First-principles data

## ZrHfC2 in P4/mmm
DFT (PBE) results
bulk elastic modulus: 231 GPa